Formula; Symmetry; System; Functional; Remark; Result
C₂Ge₂Pb₃Sn; Pmm2, No. 25; -1.6% (001) biaxial strain; rMS-RPBEl; -; DOS within ~0.2 eV of E_F 0.273 states/eV per atom
CuRh₂Sn; P4/mmm, No. 123; -; r2SCAN+SOC; -; "DOS within ~0.2 eV of E_F 0.581 states/eV per atom; Fermi velocity averaged over the Fermi surface 2.869 10⁵ m/s"
MoNb₂Pd; P4/mmm, No. 123; -; AM05; -; "DOS within ~0.2 eV of E_F 0.938 states/eV per atom; Fermi velocity averaged over the Fermi surface 3.806 10⁵ m/s"
Pt3Sn; P63/mmc; -; DFT-HSE06; -; DOS within ~0.2 eV of E_F 0.273 states/eV per atom
B₄Nb₃; Immm, No. 71; under biaxial strain of -2.4% in the (100) plane, other dimensions fixed; r2SCAN+SOC; -; "DOS within ~0.2 eV of E_F 0.259 states/eV per atom; E_strain 28.00 meV per atom; avg. in-plane stress (+ = tension) -18.95 GPa"
Co₂FePb; Fm-3m, No. 225; -; PBEsol+SOC; -; "DOS within ~0.2 eV of E_F 1.176 states/eV per atom; maximum atom-resolved spin moment 2.949 μ_B; largest orbital moment magnitude on any atom 0.084 μ_B"
manganese metal; R-3m, No. 166; -; DFT-PBEsol; -; "DOS within ~0.2 eV of E_F 1.385 states/eV per atom; Fermi velocity averaged over the Fermi surface 2.947 10⁵ m/s"
Al₅Ru; Pmmm, No. 47; -; mBEEF; -; DOS within ~0.2 eV of E_F 0.357 states/eV per atom
MnTi₃; Immm, No. 71; at 4.5 GPa; r2SCAN+rVV10; -; "DOS within ~0.2 eV of E_F 0.722 states/eV per atom; Fermi velocity averaged over the Fermi surface 3.128 10⁵ m/s"
Mg₂Rh; C2/c, No. 15; -; mBEEF; -; DOS within ~0.2 eV of E_F 0.434 states/eV per atom
SrCuPF; P4/nmm; -; DFT (LDA); -; DOS within ~0.2 eV of E_F 0.350 states/eV per atom
SeTa₂; P4/nmm, No. 129; under biaxial strain of +3% in the (001) plane, other dimensions fixed; rVV10; -; "DOS within ~0.2 eV of E_F 0.623 states/eV per atom; E_strain 33.26 meV per atom; avg. in-plane stress (+ = tension) 8.610 GPa"
MoRuTaV; P4mm, No. 99; under biaxial strain of +1.5% in the (100) plane, other dimensions fixed; r2SCAN+SOC; -; "DOS within ~0.2 eV of E_F 0.386 states/eV per atom; Fermi velocity averaged over the Fermi surface 3.712 10⁵ m/s; E_strain 12.43 meV per atom; avg. in-plane stress (+ = tension) 8.479 GPa"
Ga₂Zr; P6/mmm, No. 191; -; DFT-r2SCAN; -; "DOS within ~0.2 eV of E_F 0.166 states/eV per atom; Fermi velocity averaged over the Fermi surface 4.901 10⁵ m/s"
Ti3Pd; Cmcm; -; r2SCAN+SOC; -; DOS within ~0.2 eV of E_F 1.133 states/eV per atom
BaGeIrO₆; P312, No. 149; -; DFT-PBEsol; not the ground state; "DOS within ~0.2 eV of E_F 0.638 states/eV per atom; spin polarisation in the vicinity of the Fermi level 34.53 %; maximum atom-resolved spin moment 0.715 μ_B"
InOY₃; Pm-3m, No. 221; -; LDA (VWN); -; DOS within ~0.2 eV of E_F 0.587 states/eV per atom
AsGaInN; Pm, No. 6; -; HISS; -; DOS within ~0.2 eV of E_F 0.099 states/eV per atom
PtCu6Zn; P4/mmm; -; optB88-vdW; -; DOS within ~0.2 eV of E_F 0.285 states/eV per atom
AgGaPd₂Sr; I-4m2, No. 119; -; rVV10; -; DOS within ~0.2 eV of E_F 0.420 states/eV per atom
ordered Hf₀.₅Zr₀.₅Cu; P4mm, No. 99; lattice fixed to that of HfZrAg₂; optB88-vdW; -; "DOS within ~0.2 eV of E_F 0.652 states/eV per atom; Fermi velocity averaged over the Fermi surface 4.114 10⁵ m/s"
AgAu₂GeSr; Imm2, No. 44; -; BEEF-vdW; -; DOS within ~0.2 eV of E_F 0.448 states/eV per atom
Cu₂MgY; P4/mmm, No. 123; lattice fixed to that of MgScCu₂; DFT-r2SCAN; -; "DOS within ~0.2 eV of E_F 0.481 states/eV per atom; Fermi velocity averaged over the Fermi surface 6.320 10⁵ m/s; isotropically averaged Drude plasma energy 6.135 eV; unscreened plasma energy in the basal plane 6.025 eV; intraband plasma frequency ω_p (E ∥ c) 6.351 eV; directionally averaged resistivity–mean free path product 9.657 10⁻¹⁶ Ω m²"
CN₂Ru₃; Amm2, No. 38; -; optB88-vdW; -; DOS within ~0.2 eV of E_F 0.648 states/eV per atom
IrRhTaZn; I-4m2, No. 119; -; DFT (LDA); -; "DOS within ~0.2 eV of E_F 0.297 states/eV per atom; Fermi velocity averaged over the Fermi surface 7.114 10⁵ m/s"
Ca₂N₂S; C2/c, No. 15; -; DFT-r2SCAN; -; DOS within ~0.2 eV of E_F 0.470 states/eV per atom
GaSnTi₄; P-6m2, No. 187; -; DFT-PBEsol; -; "DOS within ~0.2 eV of E_F 1.027 states/eV per atom; Voigt–Reuss–Hill shear modulus 66.20 GPa; E_VRH 169.3 GPa; c11 226.7 GPa; c12 110.2 GPa; c13 58.85 GPa"
TiIr; Cmmm; -; AM05; -; "DOS within ~0.2 eV of E_F 0.777 states/eV per atom; Fermi velocity averaged over the Fermi surface 3.694 10⁵ m/s"
PdPt2Al3; P4/mmm; on the lattice of PdNi2Al3; DFT-HSE06; -; DOS within ~0.2 eV of E_F 0.261 states/eV per atom
CdPbSnTe₃; P3m1, No. 156; -; DFT-r2SCAN; -; DOS within ~0.2 eV of E_F 0.024 states/eV per atom
CuNb₂OS₅; P1, No. 1; [010] axis strained uniaxially by +4.5%; HSE12s; -; "DOS within ~0.2 eV of E_F 0.230 states/eV per atom; E_strain 6.605 meV per atom; tension-positive uniaxial stress 2.171 GPa"
Al₃Ir₂Y; P6/mmm, No. 191; -; DFT-HSE06; -; DOS within ~0.2 eV of E_F 0.440 states/eV per atom